Calculated properties

Compound  Space group  System  Theory  Remark  Result
monoclinic zirconium oxide  -  $\mathrm{Nb_{Zr}}$–$\mathrm{C_{O}}$, charge -2, spin 1/2, on the O site with 4 Zr at a mean 2.21 Å, about C1 symmetry, nucleus: Zr with 7 O at 2.06 to 2.27 Å, 3.46 Å from the atom with the most spin  DD-PBE0 on HSE06 geometries  not checked against measurements  e²qQ/h (⁹¹Zr) -21.3 MHz
ordered Hf$_{0.5}$Zr$_{0.5}$O$_{2}$  Pc  $\mathrm{V_{O}}$–$\mathrm{Sc_{Hf}}$, polar orthorhombic phase, Hf and Zr in alternate (001) planes, charge 0, spin 1/2, on the O site with 2 Hf and 1 Zr at a mean 2.11 Å, about C1 symmetry, nucleus: Zr with 6 O at 2.02 to 2.22 Å, with the most spin  HSE06 hybrid DFT  -  e²qQ/h (⁹¹Zr) -60.0 MHz; η$_{EFG}$ 0.22; Voronoi spin population of the atom 0.246 electrons; N$_{s}$↑ − N$_{s}$↓ in the atom's PAW sphere 0.022 electrons; atomic p spin population ρ$_{p}$ (PAW sphere) 0.005 electrons; d-projected spin magnetization within the atom's PAW sphere 0.095 electrons